With LDA, we obtain for NbWB2 [Amm2] a D(E) averaged from about 0.2 eV below to about 0.2 eV above E_F of 0.363 states/eV per atom and a mean Fermi velocity ⟨v_F⟩ of 6.001 10⁵ m/s.